Computed values

monoclinic Y2Mn4Zn3C3 in C2/c / DFT (r2SCAN) / volume: 13.7 A^3/atom
Hf2Mn7 in C2 / DFT (r2SCAN) / volume: 15.6 A^3/atom
orthorhombic CsMnGaF6 in Imma / r2SCAN+U / volume: 16.1 A^3/atom
triclinic Na6Hf2O7 in P-1 / DFT (r2SCAN) / volume: 12.9 A^3/atom
hexagonal Y3CrAl3Si2 in P-62m / DFT (r2SCAN) / volume: 19.6 A^3/atom
Ba4Au3Bi in I4/mmm / DFT (r2SCAN) / volume: 34.3 A^3/atom
tetragonal AuHfF6 in I4/mmm / DFT (r2SCAN) / volume: 19.4 A^3/atom
rhombohedral Ca2Pd6ZnB in R-3m / DFT (r2SCAN) / volume: 17.6 A^3/atom